Computed values

Compound	Space group	Theory	Shear modulus [GPa]	Young's modulus [GPa]
Tm2TiO5	Pnma	r2SCAN	77	200
Ba5Sn2O9	I4/mmm	r2SCAN	53	137
AgCl$_{3}$Mg	R-3, rhombohedral	r²SCAN+rVV10	10	27
K$_{2}$Pb$_{2}$Te$_{3}$	C2/c, monoclinic	r²SCAN+rVV10	8	21
CoMnV5N7	P3m1	r2SCAN	208	510
Ta3In2C2	P63/mmc	r2SCAN	102	255
O$_{32}$Ti$_{13}$W$_{2}$	C2, monoclinic	r²SCAN+rVV10	62	162
B$_{4}$CdO$_{7}$	Pmn2$_{1}$, orthorhombic	r2SCAN	105	249